Crystal & Space group & System & Functional & Remark & Highest optical phonon frequency at Γ [cm⁻¹] \\
\hline
triclinic NbTe$_2$Br$_2$ & P$\bar{1}$, no. 2 & (001) biaxial strain, ε = +3% & PET-OMat-S+D3(BJ) (machine-learned potential) & without LO-TO splitting & 251 \\